DFT results

hexagonal HfWN$_2$ (P-6m2), P replacing N ($\mathrm{P_{N}}$), sublattice concentration 1/18
functional: DFT (PBE)
substitution energy: 2.3 eV

3R-MoS2 (R3m), sheet, 3 layers
functional: HSE06@PBE
calculated smallest direct gap: 2.139 eV

monoclinic Ge$_2$Sb$_2$Te$_5$ (010) (Cm), 6.0 Å thick film
functional: r2SCAN meta-GGA
mean distance to the nearest neighbour: 2.759 Å
distance between the film's outermost nuclei: 3.440 Å
shortest distance between two atoms: 2.699 Å

orthorhombic NbMo (Cmm2)
functional: r2SCAN meta-GGA
density of states within about 0.4 eV of the Fermi level: 0.700 states/eV per atom

beta-V$_2$O$_5$ (P2$_1$/m), two-dimensional structure, 2-layer slab
functional: rev-vdW-DF2
ionization energy: 9.0 eV

tetragonal HfSnO$_4$ (I4$_1$/amd)
functional: DFT (PBE)
remark: doubtful: it includes the strain energy of another functional's geometry
energy of formation: -2.3 eV/atom

vacancy-ordered double perovskite Cs$_2$SnCl$_6$ (110), 3.7 Å thick film
functional: HSE06@PBE
ionization energy: 8.0 eV

Ga$_{13}$C$_2$, slab cut parallel to the (0001) plane, ≈12 Å thick, Ga → Sn substitution at the outermost Ga sites
functional: PBE+D3(BJ)
work function: 4.7 eV

Ga2AsBi (R3m)
functional: DFT-LDA
lattice constant a: 4.189 Å
lattice constant c: 20.70 Å

monoclinic MnFe$_2$Co (P2/m)
functional: MACE-MPA-0 (machine-learned potential)
shear modulus (Hill average): 76.95 GPa
Young's modulus (Hill average): 198.5 GPa

hexagonal Sr$_2$Ag$_2$AsPb (P-6m2)
functional: DFT (PBE)
energy of formation: -0.5 eV/atom

tetragonal LaC2 (I4/mmm)
functional: PBE+D3
calculated band gap: 0.0 eV
experiment: band gap 0 eV (tI6 (CaC2 type), a metal, no gap)